Computed values

Crystal; Space group; Case; Functional; Remark; Result; expt.
Mn₃Pt₇; C2/m; -; r2SCAN; -; atomic volume 14.9 Å³ per atom; -
NiHf2N2; I4/mmm; -; Meep, on r²SCAN; -; "wire-grid polarizer extinction ratio at 365 nm 17.3 dB; wire-grid polarizer transmittance at 365 nm 70 %"; -
CuAu-I GaAlAs₂; -; temperature: 300, grain: 20; r2SCAN; -; r2SCAN BTE lattice thermal conductivity along c at 300 K 38.72 W/m-K; Al0.5Ga0.5As (alloy, F-43m): thermal conductivity 11 W/(m K) (alloy)
Cu₂BeSiTe₄; I4̄2m; -; r2SCAN; -; calculated Kane energy at the minimum direct band gap 1.68 eV; -
Sr₆PdAu₂; Pnnm; -; r2SCAN; -; E_f -0.53 eV/atom; -
Sc6Fe2In; Immm; -; r²SCAN, from the optical spectrum; -; Drude plasma energy ħω_p 1.60 eV; -
chalcopyrite zinc tin diphosphide; I4̄2d; -; HSE06 with spin-orbit coupling where it matters, over all directions; -; m_e* 0.12 m₀; -
Bi₂FeGaO₆; R3; -; r²SCAN+U; with spin-orbit coupling; decomposition energy (negative if stable) 44 meV per atom; -
TiTe₅; Cmcm; -; r²SCAN, from the Fermi surface; -; average plasma frequency 2.31 eV; -
zirconium orthogermanate; I4₁/a; -; r²SCAN+rVV10; -; "modulus of elasticity in shear 100 GPa; modulus of elasticity 262 GPa"; -
Al₂Te₂O₅(TeO₃)₂; P1; (010) surface; r2SCAN; may be polar; surface energy 0.50 J m⁻²; -
Hf₃SnO₈; P2; -; r²SCAN+rVV10; -; magnetic moment 0.00 μB/atom; -
RaSr₂MgSi₂O₈; P3̄m1; -; r2SCAN; -; bulk modulus 110 GPa; -
NiPdSi₂; Pmc2₁; -; r2SCAN; -; "crystal density 6.90 g/cm3; decomposition energy (negative if stable) 29 meV per atom; E_coh 5.00 eV/atom; DOS at the Fermi level 0.25 per eV per atom"; -
In₃Te₄; R3̄m; -; r²SCAN+rVV10; -; "crystal density 6.55 g/cm3; decomposition energy (negative if stable) 23 meV per atom; E_coh 2.97 eV/atom; DOS at the Fermi level 0.18 per eV per atom"; -
Ge₄Se₉; Pca2₁; -; r²SCAN+D4; -; "modulus of elasticity in shear 9 GPa; modulus of elasticity 22 GPa"; -